Simulation summary

clean RuAl(110), surface Ru atom (bonded to 6 Al and 4 Ru, and to Zn of the adsorbate; level with the adsorbate-free surface's top heavy atom; one of 2 alike) beside reacted ZnMe2 (split into CH3Zn (on Ru) and CH3 (on Al and Ru)), θ = 1.00 nm⁻² / RPBE ΔSCF on r²SCAN+rVV10 geometries (remark: its lab check passed, but had no case like this; other products may be lower) / Ru 3d5/2 CLS relative to the substrate component -0.10 eV